First-principles data

HSE06 run on spinel zinc indate finished: N_v*K* (electrons, HSE06) = 1, HSE06 conduction-band effective mass in the light-mass direction = 0.24 mₑ, maximum eigenvalue of the electron effective mass tensor at the HSE06 level = 0.24 mₑ, assured n-type complexity factor calculated with the HSE06 hybrid functional = 1, assured electron density-of-states effective mass (HSE06) = 0.24 mₑ, minimum vertical separation between the two lowest conduction bands near the CBM (HSE06, up to 5 eV) = 3.64 eV
HSE06 run on ZnBeO2 (space group I-42d, #122) finished: N_v*K* (electrons, HSE06) = 1, HSE06 conduction-band effective mass in the light-mass direction = 0.39 mₑ, maximum eigenvalue of the electron effective mass tensor at the HSE06 level = 0.42 mₑ, smallest HSE06 direct gap between the first and second conduction bands near the band edge = 2.78 eV, assured n-type complexity factor calculated with the HSE06 hybrid functional = 1, assured electron density-of-states effective mass (HSE06) = 0.39 mₑ
HSE06 run on cubic bismuth stannate finished: N_v*K* (electrons, HSE06) = 0.9, HSE06 conduction-band effective mass in the light-mass direction = 0.48 mₑ, maximum eigenvalue of the electron effective mass tensor at the HSE06 level = 0.48 mₑ, smallest HSE06 direct gap between the first and second conduction bands near the band edge = 0.32 eV, assured n-type complexity factor calculated with the HSE06 hybrid functional = 0.9, assured electron density-of-states effective mass (HSE06) = 0.46 mₑ
HSE06 run on Ta3O6N (space group Cm) finished: N_v*K* (electrons, HSE06) = 1.3, HSE06 conduction-band effective mass in the light-mass direction = 0.48 mₑ, maximum eigenvalue of the electron effective mass tensor at the HSE06 level = 2.88 mₑ, smallest HSE06 direct gap between the first and second conduction bands near the band edge = 0.31 eV, assured n-type complexity factor calculated with the HSE06 hybrid functional = 1.3, assured electron density-of-states effective mass (HSE06) = 1.07 mₑ
HSE06 run on MgZrO3 (magnesium zirconate) (space group R-3, #148) finished: N_v*K* (electrons, HSE06) = 8.2, HSE06 conduction-band effective mass in the light-mass direction = 2.51 mₑ, maximum eigenvalue of the electron effective mass tensor at the HSE06 level = 7.15 mₑ, smallest HSE06 direct gap between the first and second conduction bands near the band edge = 0.22 eV, assured n-type complexity factor calculated with the HSE06 hybrid functional = 8.2, assured electron density-of-states effective mass (HSE06) = 10.90 mₑ
HSE06 run on ScGaO3 (space group P63cm) finished: N_v*K* (electrons, HSE06) = 1, HSE06 conduction-band effective mass in the light-mass direction = 0.42 mₑ, maximum eigenvalue of the electron effective mass tensor at the HSE06 level = 0.49 mₑ, smallest HSE06 direct gap between the first and second conduction bands near the band edge = 0.92 eV, assured n-type complexity factor calculated with the HSE06 hybrid functional = 1, assured electron density-of-states effective mass (HSE06) = 0.43 mₑ
HSE06 run on mullite-type Bi2Al4O9 finished: N_v*K* (electrons, HSE06) = 1.1, HSE06 conduction-band effective mass in the light-mass direction = 0.51 mₑ, maximum eigenvalue of the electron effective mass tensor at the HSE06 level = 1.31 mₑ, smallest HSE06 direct gap between the first and second conduction bands near the band edge = 0.57 eV, assured n-type complexity factor calculated with the HSE06 hybrid functional = 1.1, assured electron density-of-states effective mass (HSE06) = 0.69 mₑ
HSE06 run on scheelite-type calcium molybdate (space group I4_1/a, #88) finished: N_v*K* (electrons, HSE06) = 1, HSE06 conduction-band effective mass in the light-mass direction = 2.12 mₑ, maximum eigenvalue of the electron effective mass tensor at the HSE06 level = 4.71 mₑ, smallest HSE06 direct gap between the first and second conduction bands near the band edge = 0.27 eV, assured n-type complexity factor calculated with the HSE06 hybrid functional = 1, assured electron density-of-states effective mass (HSE06) = 2.65 mₑ
HSE06 run on Ti3GeO8 (space group Immm) finished: N_v*K* (electrons, HSE06) = 1.7, HSE06 conduction-band effective mass in the light-mass direction = 0.65 mₑ, maximum eigenvalue of the electron effective mass tensor at the HSE06 level = 6.53 mₑ, smallest HSE06 direct gap between the first and second conduction bands near the band edge = 0.48 eV, assured n-type complexity factor calculated with the HSE06 hybrid functional = 1.7, assured electron density-of-states effective mass (HSE06) = 1.41 mₑ
HSE06 run on Y2HfO5 (space group Cmcm) finished: N_v*K* (electrons, HSE06) = 1, HSE06 conduction-band effective mass in the light-mass direction = 0.51 mₑ, maximum eigenvalue of the electron effective mass tensor at the HSE06 level = 0.56 mₑ, smallest HSE06 direct gap between the first and second conduction bands near the band edge = 1.15 eV, assured n-type complexity factor calculated with the HSE06 hybrid functional = 1, assured electron density-of-states effective mass (HSE06) = 0.51 mₑ
HSE06 run on CaGe(BO3)2 (space group R-3, #148) finished: N_v*K* (electrons, HSE06) = 1.2, HSE06 conduction-band effective mass in the light-mass direction = 0.96 mₑ, maximum eigenvalue of the electron effective mass tensor at the HSE06 level = 3.24 mₑ, smallest HSE06 direct gap between the first and second conduction bands near the band edge = 2.16 eV, assured n-type complexity factor calculated with the HSE06 hybrid functional = 1.2, assured electron density-of-states effective mass (HSE06) = 1.40 mₑ
HSE06 run on MgZn3O4 (space group Pmn2_1, #31) finished: N_v*K* (electrons, HSE06) = 1, HSE06 conduction-band effective mass in the light-mass direction = 0.29 mₑ, maximum eigenvalue of the electron effective mass tensor at the HSE06 level = 0.30 mₑ, assured n-type complexity factor calculated with the HSE06 hybrid functional = 1, assured electron density-of-states effective mass (HSE06) = 0.29 mₑ, minimum vertical separation between the two lowest conduction bands near the CBM (HSE06, up to 5 eV) = 4.33 eV
HSE06 run on Ga(IO3)3 (gallium iodate) (space group P6_3, #173) finished: N_v*K* (electrons, HSE06) = 1.1, HSE06 conduction-band effective mass in the light-mass direction = 1.02 mₑ, maximum eigenvalue of the electron effective mass tensor at the HSE06 level = 1.56 mₑ, smallest HSE06 direct gap between the first and second conduction bands near the band edge = 0.13 eV, assured n-type complexity factor calculated with the HSE06 hybrid functional = 0.9, assured electron density-of-states effective mass (HSE06) = 1.06 mₑ
HSE06 run on BaAs2O6 (space group C2/c, #15) finished: N_v*K* (electrons, HSE06) = 1, HSE06 conduction-band effective mass in the light-mass direction = 0.46 mₑ, maximum eigenvalue of the electron effective mass tensor at the HSE06 level = 0.67 mₑ, smallest HSE06 direct gap between the first and second conduction bands near the band edge = 1.57 eV, assured n-type complexity factor calculated with the HSE06 hybrid functional = 1, assured electron density-of-states effective mass (HSE06) = 0.50 mₑ
HSE06 run on thortveitite-type cadmium pyroarsenate finished: N_v*K* (electrons, HSE06) = 1, HSE06 conduction-band effective mass in the light-mass direction = 0.31 mₑ, maximum eigenvalue of the electron effective mass tensor at the HSE06 level = 0.33 mₑ, assured n-type complexity factor calculated with the HSE06 hybrid functional = 1, assured electron density-of-states effective mass (HSE06) = 0.32 mₑ, minimum vertical separation between the two lowest conduction bands near the CBM (HSE06, up to 5 eV) = 4.47 eV
HSE06 run on scheelite-type dysprosium niobate (remark: without spin-orbit coupling) finished: N_v*K* (electrons, HSE06) = 5.4, HSE06 conduction-band effective mass in the light-mass direction = 2.04 mₑ, maximum eigenvalue of the electron effective mass tensor at the HSE06 level = 23.26 mₑ, smallest HSE06 direct gap between the first and second conduction bands near the band edge = 0.00 eV, assured n-type complexity factor calculated with the HSE06 hybrid functional = 5.3, assured electron density-of-states effective mass (HSE06) = 8.96 mₑ
HSE06 run on In2MoO6 (space group P42/mnm) finished: N_v*K* (electrons, HSE06) = 1.1, HSE06 conduction-band effective mass in the light-mass direction = 0.40 mₑ, maximum eigenvalue of the electron effective mass tensor at the HSE06 level = 1.03 mₑ, smallest HSE06 direct gap between the first and second conduction bands near the band edge = 1.26 eV, assured n-type complexity factor calculated with the HSE06 hybrid functional = 1.1, assured electron density-of-states effective mass (HSE06) = 0.71 mₑ
HSE06 run on GaAlN2 (space group Pna21) finished: N_v*K* (electrons, HSE06) = 1, HSE06 conduction-band effective mass in the light-mass direction = 0.27 mₑ, maximum eigenvalue of the electron effective mass tensor at the HSE06 level = 0.29 mₑ, smallest HSE06 direct gap between the first and second conduction bands near the band edge = 2.2 eV, assured n-type complexity factor calculated with the HSE06 hybrid functional = 1, assured electron density-of-states effective mass (HSE06) = 0.27 mₑ
HSE06 run on SrZnO2 (strontium zinc oxide) (space group Pnma, #62) finished: N_v*K* (electrons, HSE06) = 1, HSE06 conduction-band effective mass in the light-mass direction = 0.32 mₑ, maximum eigenvalue of the electron effective mass tensor at the HSE06 level = 0.39 mₑ, smallest HSE06 direct gap between the first and second conduction bands near the band edge = 1.38 eV, assured n-type complexity factor calculated with the HSE06 hybrid functional = 1, assured electron density-of-states effective mass (HSE06) = 0.35 mₑ
HSE06 run on YBi15O24 (space group Pm, #6) finished: N_v*K* (electrons, HSE06) = 1, HSE06 conduction-band effective mass in the light-mass direction = 0.33 mₑ, maximum eigenvalue of the electron effective mass tensor at the HSE06 level = 0.45 mₑ, smallest HSE06 direct gap between the first and second conduction bands near the band edge = 0.48 eV, assured n-type complexity factor calculated with the HSE06 hybrid functional = 1, assured electron density-of-states effective mass (HSE06) = 0.37 mₑ
HSE06 run on Ba3Ti2O7 (space group I4/mmm, #139) finished: N_v*K* (electrons, HSE06) = 3.3, HSE06 conduction-band effective mass in the light-mass direction = 0.44 mₑ, smallest HSE06 direct gap between the first and second conduction bands near the band edge = 0.06 eV, assured n-type complexity factor calculated with the HSE06 hybrid functional = 3.3, assured electron density-of-states effective mass (HSE06) = 1.47 mₑ, minimum vertical separation between the two lowest conduction bands near the CBM (HSE06, up to 5 eV) = 0.06 eV
HSE06 run on Sc4C3 (space group I-43d, #220) finished: N_v*K* (electrons, HSE06) = 4, HSE06 conduction-band effective mass in the light-mass direction = 0.38 mₑ, maximum eigenvalue of the electron effective mass tensor at the HSE06 level = 0.38 mₑ, smallest HSE06 direct gap between the first and second conduction bands near the band edge = 0.00 eV, assured n-type complexity factor calculated with the HSE06 hybrid functional = 4, assured electron density-of-states effective mass (HSE06) = 0.96 mₑ
HSE06 run on InGa3N4 (space group Cm) finished: N_v*K* (electrons, HSE06) = 1, HSE06 conduction-band effective mass in the light-mass direction = 0.17 mₑ, maximum eigenvalue of the electron effective mass tensor at the HSE06 level = 0.18 mₑ, smallest HSE06 direct gap between the first and second conduction bands near the band edge = 2.6 eV, assured n-type complexity factor calculated with the HSE06 hybrid functional = 1, assured electron density-of-states effective mass (HSE06) = 0.17 mₑ
HSE06 run on SrYSi4N7 (space group P63mc) finished: N_v*K* (electrons, HSE06) = 1, HSE06 conduction-band effective mass in the light-mass direction = 0.45 mₑ, maximum eigenvalue of the electron effective mass tensor at the HSE06 level = 0.61 mₑ, smallest HSE06 direct gap between the first and second conduction bands near the band edge = 0.10 eV, assured n-type complexity factor calculated with the HSE06 hybrid functional = 1, assured electron density-of-states effective mass (HSE06) = 0.48 mₑ